DFT results

According to PBEsol, FeGa₂Al₆ (space group P6̄2m) has an atomic volume of 15.4 A^3/atom.
At the MS1 level, Sc₆CuGa₂ (space group P6̄2m) (remark: doubtful: the average over energy may be far from the value at the Fermi level itself, and can even change the other way) shows a DOS near E_F (about ±0.2 eV) of 1.401 states/eV per atom.
At the SevenNet-l3i5 (machine-learned potential) level, Cs2CdSnTeSe3 (space group Cmm2) shows an atomic volume of 37.6 A^3/atom.
According to mBJ, gallium(III) fluoride (space group R3̄c) has an effective mass of electrons of 0.62 m_e.
According to TASK, ordered AlP₀.₂Sb₀.₈ (space group I4̄) (at 3 GPa) has a computed bandgap energy of 1.98 eV.
At the PBEsol level, Zr₂V₂C₃N (space group R3̄m) shows a DOS near E_F (about ±0.2 eV) of 0.414 states/eV per atom, a modulus of rigidity (Hill average) of 162.0 GPa, a Hill-averaged Young's modulus of 406.6 GPa, a second-order elastic constant C11 of 473.6 GPa, a second-order elastic constant C12 of 118.5 GPa and a second-order elastic constant C13 of 219.0 GPa.
At the PBEsol level, BaSrMnZn₂As₂O₂ (space group I4mm) (-0.5% biaxial strain in the (001) plane) shows a DOS near E_F (about ±0.2 eV) of 0.343 states/eV per atom, a DOS spin polarization near E_F of -74.45 %, a highest spin moment of any atom of 3.928 Bohr magnetons, an E_strained − E_unstrained of 0.428 meV/atom and an average in-plane stress (tensile positive) of -0.645 GPa.
According to PBEsol, Ta2P (space group I4/mcm) has a min. optical phonon freq. at Γ (imag. as negative) of 100.7 cm-1.